Simulation summary

Task: estimate the HSE12+SOC result for orthorhombic BaRu<sub>2</sub>P<sub>2</sub> (Fmmm, #69).
Answer: theoretical VBM–CBM gap 0.00 eV

Task: estimate the B1WC result for cubic Fr<sub>2</sub>MoCuI<sub>6</sub> (Fm-3m, #225) (remark: not the ground state).
Answer: theoretical VBM–CBM gap 1.32 eV